Simulation summary

Q: What does HSE06 on r2SCAN geometries give for an O atom (bonded to 1 In, 1 Ga and 2 Zn at 1.89 to 2.31 Å) in amorphous InGaZnO4 (cooled at 270 K/ps) (defect-free, quenched sample 7) (remark: such values missed their lab check; a learned potential made the glass)?
A: The ¹⁷O quadrupolar coupling constant C_Q is -1.66 MHz.

Task: estimate the LAK on r2SCAN geometries result for an O atom (of a hydroxyl; neighbours Ga at 1.85 Å (which has 4 O), In at 2.14 Å (3 O); H at 0.992 Å; 0.99 Å from the defect) at interstitial H (charge -1; as a hydroxyl; nearest metals Ga at 2.3 Å, In at 2.5 Å, In at 2.8 Å, In at 3.1 Å and In at 3.4 Å) in a-InGaO (In:Ga = 1:1) (remark: such values missed their lab check; a learned potential made the glass; metals trap two of the electrons, and in HSE06 such forms are almost never as stable as charge +1; includes a lasting rearrangement of the glass).
Answer: ¹⁷O quadrupolar coupling constant C_Q 6.54 MHz and electric-field-gradient (EFG) asymmetry η 0.69

Q: What does r2SCAN with semicore states give for an O atom (bonded to 4 Zn at 1.91 to 2.02 Å) (the higher in coupling of 2 such) in a-GaZnO (Ga:Zn = 1:5) (defect-free, melt-quenched sample 2) (remark: such values missed their lab check; a learned potential made the glass)?
A: The ¹⁷O quadrupolar coupling constant C_Q is -1.60 MHz.

Task: estimate the LAK on r2SCAN geometries result for an O atom (bonded to 1 In and 2 Zn; 2.18 Å from the defect) at an O vacancy (charge +2; the missing O was bonded to 1 In, 1 Ga and 2 Zn; nearest metals Zn at 1.9 Å, In at 2.4 Å, Zn at 2.8 Å, Ga at 2.8 Å and Ga at 3.6 Å) in amorphous In-Ga-Zn oxide (In:Ga:Zn = 2:1:1) (remark: such values missed their lab check; a learned potential made the glass; includes a lasting rearrangement of the glass).
Answer: ¹⁷O quadrupolar coupling constant C_Q 5.83 MHz

Task: estimate the HSE06 on r2SCAN geometries result for an O atom (bonded to 2 In and 2 Ga; 3.83 Å from the defect) at an O vacancy (charge 0; the missing O was bonded to 1 In and 2 Ga; nearest metals Ga at 2.0 Å, In at 2.0 Å, Ga at 2.7 Å, Ga at 3.2 Å and In at 3.5 Å) in a-InGaO (In:Ga = 3:1) (remark: such values missed their lab check; a learned potential made the glass).
Answer: ¹⁷O quadrupolar coupling constant C_Q -1.91 MHz

Q: What does LAK on r2SCAN geometries give for an O atom (neighbours Ga at 1.88 Å (which has 4 O), Ga at 1.90 Å (4 O), Zn at 1.96 Å (4 O); 3.41 Å from the defect) at an O vacancy holding one H (charge +1; as H on metal; the missing O was bonded to 1 In, 1 Ga and 2 Zn; nearest metals Ga at 1.8 Å, Zn at 1.9 Å, In at 2.4 Å, Zn at 2.6 Å and Ga at 3.6 Å) in non-crystalline In–Ga–Zn oxide with [In]:[Ga]:[Zn] = 1:3:2 (remark: such values missed their lab check; a learned potential made the glass)?
A: The ¹⁷O quadrupolar coupling constant C_Q is 3.50 MHz and the electric-field-gradient (EFG) asymmetry η is 0.47.

Q: What does DFT-r2SCAN give for an O atom (bonded to 2 In and 1 Zn at 1.95 to 2.09 Å) in non-crystalline In–Ga–Zn oxide with [In]:[Ga]:[Zn] = 5:1:6 (defect-free, melt-quenched sample 4) (remark: such values missed their lab check; a learned potential made the glass)?
A: The ¹⁷O quadrupolar coupling constant C_Q is 4.40 MHz and the electric-field-gradient (EFG) asymmetry η is 0.27.